GGA-PBEsol gives a (110) surface slab of Ca2Pd3 intermetallic (about 9 Å thick, with lanthanum in place of the outermost calcium) a work function φ of 3.39 eV.
GGA-PBEsol predicts that Pb replacing vanadium (Pb(V)) in CaV2O6 (calcium vanadium oxide) (C2/m) (site fraction 1/6) has a total spin moment m_s of the cell of 1 Bohr magnetons and a largest on-site spin moment of 0.653 Bohr magnetons.